A Ga atom (bonded to 4 O; 3.69 Å from the defect) at interstitial H (charge -1; as a hydroxyl; nearest metals Ga at 2.5 Å, Ga at 2.5 Å, Ga at 2.8 Å, Ga at 2.9 Å and Ga at 3.1 Å) in a-Ga2O3 was studied in r2SCAN (remark: not checked against measurements; a learned potential made the glass; metals trap two of the electrons; without the cell's charged background, about 0.2 eV higher per unit of positive charge; with the core hole its sign may differ), where its initial-state Ga 1s binding-energy shift (relative to its element's mean in the defect-free film) equals -0.35 eV and its initial-state Ga 1s binding-energy shift (relative to the same atom without the defect) equals -0.04 eV.